compound	case	theory	remark	d_TS(H–F) of the bond formed in the reaction [angstrom]	d_TS(Mo–H) of the bond formed in the reaction [angstrom]	H-H distance at the transition state, for a bond that the reaction breaks [angstrom]	Mo–F separation at the saddle point for the bond that breaks [angstrom]	lower limit of the transition-state imaginary frequency [cm-1]	zero-point energy correction to the transition-state energy relative to the separated reactants [eV]
TiN(111) covered by a full O layer sitting where the next N layer would be, one-third H-terminated, with the O-MoOF3* formed by O-H* + MoOF4 → O-MoOF3* + HF	reaction MoOF3* + H2 → MoHOF2* + HF, 0.93 nm² supercell	r2SCAN+rVV10	the reference surface relaxed to a lower form	1.20	1.88	0.99	2.20	823	0.11